At the r2SCAN level, Ni3Rh4 (space group Cm, no. 8) shows a minimum first-shell coordination distance d_min of Ni of 2.538 Å and a distance from Ni to its farthest first-shell neighbor of 2.692 Å.
According to CHGNet 0.3.0 (machine-learned potential), lead nickel tungstate (space group C2/m, no. 12) has an incompressibility of 135 GPa.
At the HSE06+D3 level, C8H4N2S2 (space group P21/c, no. 14) (under 4.5 GPa pressure) shows a theoretical VBM–CBM gap of 3.48 eV.
According to PBEsol, AgCuNa2Te2 (space group P-6m2, no. 187) has a min. optical phonon freq. at Γ (imag. as negative) of -35.82 cm^-1.
According to HSE06, SrSbS4 (space group P-1) has a theoretical VBM–CBM gap of 1.80 eV.
At the RPA@r2SCAN level, sulfurous anhydride (space group I41/amd, no. 141) shows a total energy with respect to the Aea2 structure of 1363 meV/atom.
According to HSE06, Nb3P4 (space group Immm, no. 71) has a mean atomic volume of 15.2 Å³ per atom.
At the r2SCAN level, In2Al3N3P2 (space group R3m) (+1.5% uniaxial strain along [0001]) shows a mean lateral strain ε_lat of -0.398 %.
According to HISS, Pt2ZnSi2 (space group C2/m) has an incompressibility of 171 GPa.
At the WC level, InWN3 (space group Pmc21) shows a theoretical VBM–CBM gap of 0.81 eV.
At the PBEsol+DMFT level, titanium trisulphide (space group P21/m, no. 11) shows a maximum dynamically screened moment of a d shell in the paramagnetic state of 0.044 Bohr magnetons and a max. instantaneous d moment of 1.487 Bohr magnetons.
According to MS2, Cr2TeO6 (space group P42/mnm) (spins ferromagnetic) has a maximum spin magnetic moment on a single atom of 2.809 Bohr magnetons. Experiment gives Cr2TeO6 (tetragonal, P42/mnm) an ordered moment of 2.5 μB (for Cr, neutron diffraction).